Computed values

At the r²SCAN level, the Σ93 (825)[11-2] symmetric tilt grain boundary in fcc Al shows a closest Al-Al approach of 2.56 Å.